First-principles data

r²SCAN+rVV10 predicts that a vacuum-separated HfO2 (111) slab containing 5 cation planes and constructed from the non-centrosymmetric orthorhombic structure (space group Pca2_1) (polar axis: c, adsorbate: O as peroxide, atoms added per face per cell: 1, cell area: 45 Å²) (remark: not checked against measurements; the k-mesh can miss a band edge) has an electron affinity (from the bulk band edge, polarization's positive face) of 1.46 eV and an electron affinity (from the bulk band edge, polarization's negative face) of 3.97 eV.
r²SCAN+rVV10 gives a free-standing cubic (P-43m) ZrO2(111) slab with 5 cation layers (in-plane lattice relaxed, with areas as cut, bare, held to its symmetry) (remark: not checked against measurements; keeps its phase only while its symmetry is held; the k-mesh can miss a band edge) an electron affinity (from the bulk band edge, face with the higher vacuum level) of 3.15 eV and an electron affinity (from the bulk band edge, face with the lower vacuum level) of 3.04 eV.
one-shot HSE06 on r²SCAN+rVV10 orbitals and geometries predicts that a freestanding (100)-oriented tetragonal Hf0.5Zr0.5O2 (P42/nmc) thin film with a thickness of 10 cation layers (indexing cell: 3.6 × 3.6 × 5.2 Å, cation order: alternating Hf/Zr planes, adsorbates: none) (remark: not checked against measurements; it may have no barrier to the lower form; only metastable; the k-mesh can miss a band edge) has an electron affinity (from the bulk band edge, mean of both faces) of 1.78 eV.
one-shot HSE06 on r²SCAN+rVV10 orbitals and geometries predicts that brookite TiO2(001) (Pbca, free-standing slab, 6 cation layers) (each surface loses 1 O per 50 Å² cell and gains 2 F per O lost, hkl referred to a 9.2 × 5.4 × 5.1 Å cell) (remark: not checked against measurements; one-shot gaps come out too wide in this compound; the k-mesh can miss a band edge) has an electron affinity (mean of both faces) of 4.21 eV and a calculated band gap (counting any surface states) of 4.2 eV.